At the HSE06 level, a Be$_{C}$-Vac$_{C}$ pair in diamond (carbon) (charge -2, spin 1, about C3v symmetry, nucleus: C with 4 C at 1.54 Å, 2.46 Å from the atom with the most spin, mean of 6 alike) shows an isotropic ¹³C hyperfine coupling constant of 12.3 MHz, a b(¹³C) (where A∥ = a + 2b) of 1.81 MHz, a ∫(ρ↑ − ρ↓) dV over the atom's Voronoi cell of 0.027 electrons, an integrated s spin density inside the atomic PAW sphere of 0.004 electrons and an atomic p spin population ρ$_{p}$ (PAW sphere) of 0.017 electrons. According to PBEsol on HSE06 geometries, Os$_{Si}$ in 4H-silicon carbide (4H polytype, charge +2, spin 1, on the quasi-cubic site of Si, about C3v symmetry, nucleus: C with 3 Si at 1.92 to 1.94 Å and 1 Os at 1.94 Å, 1.94 Å from the atom with the most spin, mean of 3 alike) has an isotropic ¹³C hyperfine coupling constant of -5.98 MHz, a b(¹³C) (where A∥ = a + 2b) of -1.66 MHz and a ∫(ρ↑ − ρ↓) dV over the atom's Voronoi cell of 0.084 electrons.